DFT results

crystal & case & functional & remark & NQCC C_Q for ¹⁷O [MHz] & asymmetry parameter of the nuclear quadrupole interaction \\
\hline
amorphous InGaZnO4 (cooled at 3 K/ps) & O atom (bonded to 1 In, 1 Ga and 1 Zn; 3.29 Å from the defect) at an O vacancy holding two H (charge +2; as one H on metal and a hydroxyl; the missing O was bonded to 1 In, 1 Ga and 1 Zn; nearest metals In at 2.0 Å, Ga at 2.0 Å, Zn at 2.5 Å, Zn at 2.9 Å and Ga at 2.9 Å) & r2SCAN & such values missed their lab check; a learned potential made the glass; the sign means little, as η is near 1 & 3.42 & 1 \\